Calculated properties

* VCo6Al5 (Cmmm): r2SCAN states at the Fermi level per eV per atom of its element (V 3d) 0.76, states at the Fermi level per eV per atom of its element (Co 3d) 0.37, states at the Fermi level per eV per atom of its element (Al 3p) 0.14
* Y3Ru2Pt (P4/mmm): r2SCAN states at the Fermi level per eV per atom of its element (Y 4d) 0.32, states at the Fermi level per eV per atom of its element (Ru 4d) 0.30, states at the Fermi level per eV per atom of its element (Pt 5d) 0.088
* ZrRhCu2 (I4/mmm): r2SCAN states at the Fermi level per eV per atom of its element (Zr 4d) 0.45, states at the Fermi level per eV per atom of its element (Rh 4d) 0.18, states at the Fermi level per eV per atom of its element (Cu 3d) 0.084
* BaPdAgSn2 (I-4m2): r2SCAN states at the Fermi level per eV per atom of its element (Ba 5d) 0.58, states at the Fermi level per eV per atom of its element (Pd 4d) 0.30, states at the Fermi level per eV per atom of its element (Ag 4d) 0.073, states at the Fermi level per eV per atom of its element (Sn 5s) 0.053, states at the Fermi level per eV per atom of its element (Sn 5p) 0.59
* La2PtCuSn4 (Amm2): r2SCAN states at the Fermi level per eV per atom of its element (La 5d) 0.45, states at the Fermi level per eV per atom of its element (La 4f) 0.086, states at the Fermi level per eV per atom of its element (Pt 5d) 0.17, states at the Fermi level per eV per atom of its element (Cu 3d) 0.076, states at the Fermi level per eV per atom of its element (Sn 5s) 0.034, states at the Fermi level per eV per atom of its element (Sn 5p) 0.20
* KSr3PtO6 (R-3c): r2SCAN states at the Fermi level per eV per atom of its element (Sr 4d) 0.052, states at the Fermi level per eV per atom of its element (Pt 5d) 1.35, states at the Fermi level per eV per atom of its element (O 2p) 0.41
* Ni2Rh3 (C2/m): r2SCAN states at the Fermi level per eV per atom of its element (Ni 3d) 1.09, states at the Fermi level per eV per atom of its element (Rh 4d) 1.30
* WPd12Sn3 (P4/mmm): r2SCAN states at the Fermi level per eV per atom of its element (W 5d) 1.45, states at the Fermi level per eV per atom of its element (Pd 4d) 0.20, states at the Fermi level per eV per atom of its element (Sn 5s) 0.017, states at the Fermi level per eV per atom of its element (Sn 5p) 0.34
* Sr2Pd3Bi3 (Immm): r2SCAN+rVV10 states at the Fermi level per eV per atom of its element (Sr 4d) 0.20, states at the Fermi level per eV per atom of its element (Pd 4d) 0.22, states at the Fermi level per eV per atom of its element (Bi 6s) 0.028, states at the Fermi level per eV per atom of its element (Bi 6p) 0.36
* V2FeRh3 (Cmmm): r2SCAN states at the Fermi level per eV per atom of its element (V 3d) 0.76, states at the Fermi level per eV per atom of its element (Fe 3d) 0.59, states at the Fermi level per eV per atom of its element (Rh 4d) 0.33
* MgZn6Ga (Pmm2): r2SCAN states at the Fermi level per eV per atom of its element (Zn 3d) 0.006, states at the Fermi level per eV per atom of its element (Ga 4s) 0.089, states at the Fermi level per eV per atom of its element (Ga 4p) 0.34
* Nb3SeS3 (P6_3/m): r2SCAN states at the Fermi level per eV per atom of its element (Nb 4d) 0.77, states at the Fermi level per eV per atom of its element (Se 4p) 0.26, states at the Fermi level per eV per atom of its element (S 3p) 0.13